First-principles data

CaMgCo4S8 (space group F-43m); DFT-PBEsol; energy of mixing from MgCo2S4 and CaCo2S4 in the Fd-3m structure: 6.303 meV/atom